Calculated properties

Crystal	Space group	Functional	Result
orthorhombic RbAlCrF6 (rubidium aluminum chromium fluoride)	Imma	r2SCAN+U	hole effective mass along the a axis 48 m0
trigonal RbNaTeBr6	P312	r2SCAN+rVV10	distance to the convex hull 55 meV/atom; cohesive energy (E_coh) 2.53 eV per atom; density 3.57 g/cm³; spin-orbit-corrected formation energy per atom -1.044 eV per atom
monoclinic C4H6CuN6Na2O4	P2/c	r2SCAN+rVV10	elastic shear modulus 13.6 GPa; elastic modulus 34.4 GPa; Poisson coefficient 0.26; density 2.12 g/cm³; bulk modulus −V(∂P/∂V) 23.3 GPa; elastic anisotropy index Aᵁ 0.67
trigonal Ag-Zn-Ga compound Ag3ZnGa6	P-3m1	r2SCAN	⟨V_Bader⟩(Ag) 18.1 Å³; ⟨V_Bader⟩(Zn) 15.0 Å³; ⟨V_Bader⟩(Ga) 16.7 Å³